First-principles data

zinc-blende GaP (space group F-43m), O on P's site next to Zn on Ga's site, charge 0, C3v symmetry by RPBE at r2SCAN's lattice → average distance between the defect O and its 3 neighbouring Ga atoms in a supercell of 64 lattice sites sampled at a single k-point 2.046 Å